| Crystal | Symmetry | System | Theory | Result |
|---|---|---|---|---|
| Pt₂Ni₂SiGe₃ | Pm | +3.6% uniaxial strain along [010], other dimensions held | PET-OMat-S (machine-learned potential) | energy relative to the unstrained cell 9.516 meV/atom; uniaxial stress, positive in tension 5.495 GPa |
| epsilon-iron monosilicide | - | -1% biaxial strain in the (111) plane | DFT (PBE) | energy relative to the unstrained cell 3.459 meV/atom; mean in-plane stress, positive in tension -4.981 GPa |